Calculations on Si on the Ge site (SiGe) in chalcopyrite zinc germanium diarsenide (space group I-42d) (substituted fraction x = 1/10) with evGW0@r2SCAN yield a theoretical max. energy gap near E_F of 1.191 eV and a theoretical gap between the highest occupied and lowest unoccupied levels of 1.191 eV. Experimentally, undoped ZnGeAs2 (chalcopyrite, I-42d) has a band gap of 1.15 eV (at Γ).

Calculations on W on the Ta site (WTa) (site 2 of 2) in monoclinic Mo8Ta3 (space group C2/m) (substituted fraction x = 1/9) with HSE06 yield a substitution energy of 0.48 eV.

Calculations on orthorhombic Al4Au3Ca2Mg (space group C222) with HSE06 yield a density of states within about 0.4 eV of the Fermi energy of 0.422 states/eV per atom.

Calculations on a (101) slab of RuV5W4 (thickness ≈ 9 Å, indexed as {510} in the underlying cubic cell) with PBEsol yield a density of states within about 0.2 eV of the Fermi energy of 0.991 states/eV per atom.

With WC, we obtain for orthorhombic Ag5Al6Au3 (space group Amm2) a density of states within about 0.4 eV of the Fermi energy of 0.227 states/eV per atom.

With DD-PBE0, we obtain for a neutral O vacancy (VO) (next to 1 Ti and 1 Zr) in tetragonal ordered BaZr0.5Ti0.5O3 (space group P4mm) (30-atom supercell) (remark: doubtful) a total magnetization of the cell of 2 μ_B.

With PBEsol, we obtain for a neutral native Cl interstitial (Cl_i) in orthorhombic Cl2F2PdRb2 (space group Cmmm) (28-atom supercell) a total magnetization of the cell of 1 μ_B and a max. atomic spin moment m_s of 0.233 μ_B.

With PBEsol, we obtain for the tetragonal Ag4HfZn5 (110) surface (space group P4/mmm) (4.3 Å thick) a surface energy of 1.16 J/m2.

Calculations on the tetragonal AgSe2Y (100) surface (space group P-42_1m) (9.9 Å thick) with PBEsol yield a conduction band minimum below the vacuum level of 4.63 eV.

Calculations on the (100) surface of YPtZnAl2 (space group I4mm) (10.2 Å film) with PBEsol yield a density of states within about 0.2 eV of the Fermi energy of 0.671 states/eV per atom.

With r2SCAN, we obtain for a neutral Te vacancy (VTe) (site 1 of 2) in rhombohedral As3STe4Y8 (space group R-3m) (32-atom supercell, elemental reference states) a defect formation enthalpy ΔH_f of 4.04 eV.

Calculations on a neutral Au vacancy (VAu) (site 3 of 5) in tetragonal Ag3Au12Cu (space group P4/mmm) (32-atom supercell, elemental reference states) with r2SCAN+SOC (remark: doubtful: it includes the strain energy of another functional's geometry) yield a defect formation enthalpy ΔH_f of 0.79 eV.

With PBEsol, we obtain for the tetragonal Ba2Zn (110) surface (space group I4/mmm) (14.3 Å thick) a surface energy of 0.44 J/m2.

With r2SCAN, we obtain for a neutral Cs interstitial in CsRbHCl (space group R3m) (28-atom cell) a theoretical max. energy gap near E_F of 2.851 eV and a theoretical gap between the highest occupied and lowest unoccupied levels of 0.454 eV.

With HSE06, we obtain for a neutral Co vacancy in Ac2CoCuO6 (space group C2/m) (40-atom cell) (remark: doubtful) a total magnetization of the cell of 7 μ_B.

With PBEsol, we obtain for the tetragonal Ta2W3 (101) surface (space group P4/mmm) (12.5 Å thick) a workfunction of 3.90 eV.